{"compound": "threefold-coordinated Si with two C and one N neighbours and an unpaired dangling bond, near the nitrided SiO2/4H-SiC(11-20) interface", "system": "0.6 Å into the 4H-SiC from interface 1, total charge 0, reaction: Si• + H2O → Si-OH + H", "method": "r2SCAN+rVV10", "remark": "one path at one site in one model; the bonds that change differ from those named; the reactants have a lower arrangement; not checked against measurements", "energy of the reaction-path starting point relative to the neutral dangling bond and H2O at infinite separation [eV]": -0.35}
{"compound": "O3≡Ge• dangling bond near the GeO2/Ge(001) interface", "system": "3.7 Å into the amorphous GeO2 from interface 2, total charge 0, reaction: Ge• + H2O → Ge-OH + H", "method": "RPBE", "remark": "one path at one site in one model; the released atom ends up bonded, not free; the reactants have a lower arrangement; not checked against measurements", "energy of the reaction-path starting point relative to the neutral dangling bond and H2O at infinite separation [eV]": 0.41}
{"compound": "C_3≡C• centre near the SiO2/diamond(111) interface", "system": "0.7 Å into the diamond from interface 1, total charge 0, reaction: C• + H2O → C-OH + H", "method": "r2SCAN+rVV10", "remark": "one path at one site in one model; an end point may not be fully relaxed; not checked against measurements", "energy of the reaction-path starting point relative to the neutral dangling bond and H2O at infinite separation [eV]": -0.52, "E_TS relative to neutral DB + H2O(g) [eV]": 2.65, "FS energy referenced to the separated reactants, neutral dangling bond and gas-phase H2O [eV]": 2.00}